A surface Ge atom (bonded to 3 Ge, and to N of the adsorbate; 0.4 Å below the adsorbate-free surface's top heavy atom) beside the adsorbed product of the step ZrCp(NMe2)3 → Zr(C5H5)(NMe2)2* + NMe2* on bare Ge(100) in the p(2×2) buckled-dimer reconstruction (adsorption density 0.78 nm⁻²) was studied in r²SCAN+rVV10 (remark: the product may have lower forms), where its shortest Ge–Ge bond length equals 2.46 angstrom, its longest Ge–Ge bond equals 2.54 angstrom and its Ge(surface)-N(adsorbate) bond distance equals 1.88 angstrom.
Within r2SCAN, an interstitial Mo atom in low-density a-SiO₂ (charge +2, Fermi level at the gap centre, ⟨lowest-energy site⟩ averaged over the simulation cells) (remark: not checked against measurements; the glass is a bond-switching model) is found to have a formation energy in the Mo-rich limit (bulk Mo reference) of 5.23 eV and an incorporation energy relative to an isolated Mo atom of -0.38 eV.
Within RPBE//r²SCAN+rVV10, the etch step (*Si)3CH + F(g) → (*Si)3C• + HF(g) (F• taking H) on 4H-SiC(000-1), with one H on each top C atom (0.98 nm² cell) (remark: not checked against measurements; on the hexagonally stacked one of this polytype's two terraces) is found to have an overall reaction energy, separated reactants to separated products of -1.72 eV, an energy of the adsorbed products relative to the separated reactants, before desorption of -1.98 eV and an E_des(product) of 0.27 eV.
the first transition state in the aqueous oxidation of the Si-Si bond of Si(OH)3-Si(OH)3 (a cluster model of silicon) by H2O2 (3 further explicit waters, etchant at 1 mol/L, multistep oxidation; at this point: Si-O forms and H transfer) was studied in B3LYP-D4/C-PCM, where its internuclear distance of the scissile Si–Si bond to the leaving group equals 2.345 angstrom, its imaginary-mode frequency ν_i (magnitude) equals 212 cm-1, its d(Si–O) of the forming bond equals 2.047 angstrom and its angle of the bond being formed to the leaving-group bond equals 87 deg.
Within PBEsol on rescaled r²SCAN geometries, the C-N pair (C off-centre on a vacant Ni site and N off-centre on a vacant Ni site) in NiSi (Pnma) (MnP type structure, 96-site supercell, 5.17 Å apart, on lattice sites 4.08 Å apart, sharing no host neighbours, C beside 4 Si and 1 Ni, N beside 3 Si and 1 Ni) (remark: not checked against measurements; may include binding to the vacancies beside the guests; the interaction reaches far, so further shells and periodic images may matter) is found to have a binding energy of the complex (positive if association is favoured) of 0.145 eV.
Within rev-vdW-DF2, atomic H adsorbed on Rh(211) precovered with 5.6 CO per nm² (1.07 nm² cell) is found to have a nearest surface Rh distance from adsorbate H of 1.75 angstrom.
Within PBEsol, nitrogen diffusing interstitially in theta-Al₂O₃ (path: the lowest for long-range travel along one line, charge -3) (remark: a rival form or path lies close; not checked against measurements) is found to have a migration volume (positive if pressure raises the barrier) of -3.0 Å³, a strain derivative of the migration barrier for biaxial strain in the (001) plane (tensile positive) of 51 meV/% and a change in migration barrier per unit tensile strain, uniaxial stress along [100] of 82 meV/%.
Within PBEsol, the band of the Mo-O stretch of O bonded to Mo (the lower in wavenumber of 2 such; one mode per cell) at the reacting site after the step O-H* + O-MoO2Cl* → (O)2MoO2* + HCl (earlier: MoO2Cl2 binds at O-H and loses Cl as HCl) on amorphous InGaZnO₄ surface model (OH coverage = 6.9 nm⁻²) (1.2 nm² per periodic cell) (remark: such values missed their lab check in r2SCAN+rVV10; one small patch, and a learned potential made the glass; the product may have lower forms) is found to have an ω_harm of 908 cm-1.
oxygen interstitial defect in a-In-Zn-O, In/Zn = 1/1 (at a site where it rests at charge 0 as a peroxide ion, with O bonded to Zn at 1.99 Å, Zn at 2.16 Å, In at 2.21 Å, and O bonded to Zn at 2.12 Å, Zn at 2.19 Å, In at 2.30 Å, Fermi level at the conduction band minimum, against ½O2) was studied in HSE06 (relaxed in HSE06) (remark: a learned potential made the glass; not checked against measurements, and a related check on crystals missed; one site in one model; includes a lasting rearrangement of the glass), where its defect formation energy E^f[X^q] for q = -1 equals 0.51 eV and its defect formation energy E^f[X^q] for q = -2 equals -0.55 eV.
Within HISS, V_O + N near the GeO₂/Ge(001) interface (0.4 Å deep in a-GeO₂, measured from interface 1) (remark: one site in one model; a metastable level in HSE06; the same calculation in HSE06 missed its lab check) is found to have a trap energy E_T − E_V for the +1/0 transition, referenced to the Ge valence band of 0.19 eV and a trap energy E_T − E_V for the 0/-1 transition, referenced to the Ge valence band of 0.14 eV.
Within r²SCAN on HSE06 geometries, B on Si's site next to interstitial Ni in diamond cubic Si (Fd-3m) (charge 0, spin 1/2, about Cs symmetry, nucleus: B with 4 Si at 2.07 to 2.17 Å and 1 Ni at 2.10 Å, part of the defect, 2.1 Å from the atom with the most spin) (remark: another electronic state than HSE06's; in a test radical the isotropic part was over 25% off the all-electron value) is found to have a ¹¹B Fermi contact term A_iso of -5.70 MHz and an A_dip(¹¹B) (A∥ = A_iso + 2A_dip) of -0.79 MHz.
CH₂N(ads) → CH₂(ads) + N(ads) on the Pt(111) surface was studied in harmonic transition-state theory on rev-vdW-DF2 (remark: this method missed its lab check on barriers), where its log₁₀ of the forward rate constant k_f (s⁻¹) at 200 °C equals -5.2, its log₁₀ of the forward rate constant k_f (s⁻¹) at 300 °C equals -1.9, its log₁₀ of the forward rate constant k_f (s⁻¹) at 400 °C equals 0.4 and its log10 of the reverse reaction rate per site in s⁻¹ at unit coverages and 300 °C equals 0.0.